DFT results

| crystal | space group | system | method | energy relative to the unstrained cell [meV/atom] | shear stress [GPa] |
|---|---|---|---|---|---|
| In5PAs4 | R3m | +2.25% shear strain between [11-20] and [1-100] | PET-OMAD-S (machine-learned potential) | 1.315 | 0.664 |